{"formula": "Na2PtH6", "sg": "Fm-3m, No. 225", "xc": "DFT-r2SCAN", "average electron effective mass [m0]": 0.43}
{"formula": "LaPSe", "sg": "P21/m", "xc": "DFT-r2SCAN", "average electron effective mass [m0]": 0.42}
{"formula": "TlInCl2", "sg": "Pmma, No. 51", "xc": "r2SCAN+rVV10", "average electron effective mass [m0]": 0.34}
{"formula": "BaPbHf2O6", "sg": "Imm2, No. 44", "xc": "DFT-r2SCAN", "average electron effective mass [m0]": 0.45}
{"formula": "antimony selenide iodide", "sg": "Pnma, No. 62", "xc": "r2SCAN+rVV10", "average electron effective mass [m0]": 0.34}
{"formula": "K2P3", "sg": "Fmmm, No. 69", "xc": "DFT-r2SCAN", "average electron effective mass [m0]": 0.66}
{"formula": "Cu3Sn4Te2I7", "sg": "P3m1, No. 156", "xc": "DFT-r2SCAN", "average electron effective mass [m0]": 0.36}
{"formula": "lithium zirconium nitride", "sg": "P-3m1, No. 164", "xc": "DFT-r2SCAN", "average electron effective mass [m0]": 0.82}
{"formula": "B2 caesium hydride", "xc": "DFT-r2SCAN", "average electron effective mass [m0]": 0.55}
{"formula": "Tl2Ge2Se5", "sg": "C2/c, No. 15", "xc": "r2SCAN+rVV10", "average electron effective mass [m0]": 1.03}
{"formula": "RaBe3O4", "sg": "P-62c", "xc": "DFT-r2SCAN", "average electron effective mass [m0]": 0.43}
{"formula": "ordered Ba0.25Ca0.75Te", "sg": "P6_3/mmc, No. 194", "xc": "r2SCAN+rVV10", "average electron effective mass [m0]": 0.49}
{"formula": "ordered Sr0.5Ca0.5TeO3", "sg": "P2_1/m, No. 11", "xc": "DFT-r2SCAN", "average electron effective mass [m0]": 1.37}
{"formula": "Li2HfBr6", "sg": "C2/m, No. 12", "xc": "r2SCAN+rVV10", "average electron effective mass [m0]": 1.92}
{"formula": "copper iron diselenide", "sg": "I-42d, No. 122", "xc": "DFT-r2SCAN", "average electron effective mass [m0]": 1.87}
{"formula": "InSeCl", "sg": "R3m", "xc": "r2SCAN+rVV10", "average electron effective mass [m0]": 0.51}
{"formula": "Tl17O7Br3", "sg": "P6_3/mmc, No. 194", "xc": "r2SCAN+rVV10", "average electron effective mass [m0]": 0.33}
{"formula": "Ba3Pb5S8", "sg": "R-3m", "xc": "r2SCAN+rVV10", "average electron effective mass [m0]": 0.33}
{"formula": "Li2ThN2", "sg": "P-3", "xc": "r2SCAN+rVV10", "average electron effective mass [m0]": 1.45}
{"formula": "CuBO2", "sg": "I-42d, No. 122", "xc": "DFT-r2SCAN", "average electron effective mass [m0]": 0.55}
{"formula": "GaPBr", "sg": "P-3m1, No. 164", "xc": "r2SCAN+rVV10", "average electron effective mass [m0]": 0.24}
{"formula": "ZnS", "sg": "P42/mnm", "xc": "DFT-r2SCAN", "average electron effective mass [m0]": 0.21, "observed": "ZnS (phase not stated): electron mass 0.28 m_e (300 K)"}
{"formula": "zinc aluminate spinel", "xc": "DFT-r2SCAN", "average electron effective mass [m0]": 0.38}
{"formula": "AgAlS2", "sg": "P3m1", "xc": "r2SCAN+rVV10", "average electron effective mass [m0]": 0.35}
{"formula": "BiGaTeO6", "sg": "P-31c, No. 163", "xc": "DFT-r2SCAN", "average electron effective mass [m0]": 0.48}
{"formula": "double perovskite La2FeCrO6", "sg": "R-3, No. 148", "xc": "r2SCAN+U", "average electron effective mass [m0]": 4.42}
{"formula": "ordered Ba0.5Sr0.5O", "sg": "R-3m, No. 166", "xc": "DFT-r2SCAN", "average electron effective mass [m0]": 0.53}
{"formula": "Si7O13", "sg": "P2_1, No. 4", "xc": "DFT-r2SCAN", "average electron effective mass [m0]": 0.91}
{"formula": "CsZn4P3", "sg": "P4/mmm, No. 123", "xc": "DFT-r2SCAN", "average electron effective mass [m0]": 0.25}
{"formula": "NaLiZnSe2", "sg": "P3m1", "xc": "DFT-r2SCAN", "average electron effective mass [m0]": 0.18}
{"formula": "Mn2ZnAs2", "sg": "Cm", "xc": "DFT-r2SCAN", "average electron effective mass [m0]": 0.89}
{"formula": "half-Heusler ScPtSb", "sg": "F-43m", "xc": "DFT-r2SCAN", "average electron effective mass [m0]": 1.07}